- GaAu2BS4 in No. 82: r²SCAN+D4 lowest ω_opt(Γ) (< 0 if imaginary) -30.90 cm⁻¹
- ZnBa2F6 in No. 164: GGA-PBEsol lowest ω_opt(Γ) (< 0 if imaginary) -66.28 cm⁻¹, mean electronic dielectric constant ε∞ 2.773, orientationally averaged refractive index in the long-wavelength limit 1.665, refractive index difference ne − no -0.001
- NaCoO2 in P4/nmm: MACE-MPA-0+D3(BJ) (machine-learned potential) (remark: not the ground state) lowest ω_opt(Γ) (< 0 if imaginary) 100.5 cm⁻¹
- Sr2Ga2Al2TeS7 in Cm, +1.2% uniaxial strain along [100]: GGA-PBEsol lowest ω_opt(Γ) (< 0 if imaginary) 48.07 cm⁻¹, mean electronic dielectric constant ε∞ 5.491, orientationally averaged refractive index in the long-wavelength limit 2.343
- InIr2Sc3 in No. 123: HISS lowest ω_opt(Γ) (< 0 if imaginary) 72.55 cm⁻¹
- InCo2Zn in No. 123: HSE lowest ω_opt(Γ) (< 0 if imaginary) 111.3 cm⁻¹
- L12 FePd3 in Pm-3m, at 2.5 GPa: MEAM (force field) lowest ω_opt(Γ) (< 0 if imaginary) 127.2 cm⁻¹
- TiHfB2 in Amm2: HSE lowest ω_opt(Γ) (< 0 if imaginary) 252.7 cm⁻¹